VCo2O4 (space group P4_1, No. 76) / r²SCAN+U / largest atomic moment 2.56 μB / magnetisation 0.16 T / lead of parallel spins over the best other order -32 meV per magnetic atom [observed: VCo2O4 (spinel, Fd-3m): saturation moment per atom = 0.03 μB]
Zn2CrTa2O8 (space group P-1) / r²SCAN+U / largest atomic moment 3.07 μB / magnetisation 0.00 T / lead of parallel spins over the best other order -27 meV per magnetic atom
WTaTi2N4 (space group P-6m2, No. 187) / r2SCAN (remark: the magnetic order is undecided) / largest atomic moment 0.20 μB / magnetisation 0.13 T / size of the spin polarisation at Fermi level 69 % / lead of parallel spins over the best other order 0.0 meV per magnetic atom
UB12 (space group Fm-3m, No. 225) / r2SCAN / largest atomic moment 0.92 μB / magnetisation 0.00 T / size of the spin polarisation at Fermi level 0.00 % / lead of parallel spins over the best other order -18 meV per magnetic atom